Computed values

Crystal & Symmetry & System & Functional & Calculated Eg (direct) [eV] \\
\hline
ZrOSe & P4/nmm & on the lattice of ZrOS & r²SCAN & 0.661 \\